Cl_O in amorphous In-Ga-Zn-O (In:Ga:Zn = 3:2:1), on a host O site, original nearest neighbours Ga (1.86 Å), Ga (1.95 Å) and In (2.15 Å) by HSE (remark: a learned potential made the glass; not checked against measurements; one site in one model; includes a lasting rearrangement of the glass) -> Fermi level, counted upwards from the conduction band minimum, at which the ion takes two electrons and parts into a neutral O vacancy and a distant ion (charge +1) 1.06 eV
F_O in amorphous In-Ga-Zn-O (In:Ga:Zn = 3:1:1), at an O site with original In–O bond lengths of 2.06, 2.06 and 2.17 Å by r²SCAN (remark: a learned potential made the glass; not checked against measurements; one site in one model; it settled at another place or with other bonds; includes a lasting rearrangement of the glass) -> Fermi level, counted upwards from the conduction band minimum, at which the ion takes two electrons and parts into a neutral O vacancy and a distant ion (charge +1) 0.75 eV
F_O in amorphous In-Ga-Zn-O (In:Ga:Zn = 4:2:3), at an O site with original In–O bond lengths of 2.05, 2.10 and 2.11 Å by DD-PBE0 (remark: a learned potential made the glass; not checked against measurements; one site in one model) -> Fermi level, counted upwards from the conduction band minimum, at which the ion takes two electrons and parts into a neutral O vacancy and a distant ion (charge +1) 0.16 eV
Cl_O in amorphous In-Ga-Zn-O (In:Ga:Zn = 4:1:1), site: O, original coordination: 4 In (2.12, 2.15, 2.17, 2.20 Å) by r²SCAN (remark: a learned potential made the glass; not checked against measurements; one site in one model; includes a lasting rearrangement of the glass) -> Fermi level, counted upwards from the conduction band minimum, at which the ion takes two electrons and parts into a neutral O vacancy and a distant ion (charge +1) 0.98 eV
F on O's site in amorphous In-Ga-Zn oxide (In:Ga:Zn = 10:1:1), at an O site originally bonded to Ga at 1.84 Å, In at 2.04 Å, In at 2.14 Å by DD-PBE0 (remark: a learned potential made the glass; not checked against measurements; one site in one model) -> Fermi level, counted upwards from the conduction band minimum, at which the ion takes two electrons and parts into a neutral O vacancy and a distant ion (charge +1) 0.13 eV
substitutional fluorine impurity (F_O) in low-density (5.53 g cm⁻³) amorphous InGaZnO₄, O site originally coordinated by Zn (1.98 Å) and three In (2.15, 2.40 and 2.40 Å) by HISS (remark: a learned potential made the glass; not checked against measurements; one site in one model) -> Fermi level, counted upwards from the conduction band minimum, at which the ion takes two electrons and parts into a neutral O vacancy and a distant ion (charge +1) 0.20 eV
Cl_O in amorphous In-Ga-Zn-O (In:Ga:Zn = 5:1:6), at an O site with original In–O bond lengths of 2.14, 2.20 and 2.21 Å by DD-PBE0 (remark: a learned potential made the glass; not checked against measurements; one site in one model; includes a lasting rearrangement of the glass) -> Fermi level, counted upwards from the conduction band minimum, at which the ion takes two electrons and parts into a neutral O vacancy and a distant ion (charge +1) 0.13 eV
F on O's site in amorphous Ga-Zn oxide (Ga:Zn = 1:2), at an O site originally bonded to Zn at 1.96 Å, Zn at 1.97 Å, Zn at 1.99 Å, Zn at 2.00 Å by HISS (remark: a learned potential made the glass; not checked against measurements; one site in one model) -> Fermi level, counted upwards from the conduction band minimum, at which the ion takes two electrons and parts into a neutral O vacancy and a distant ion (charge +1) -0.02 eV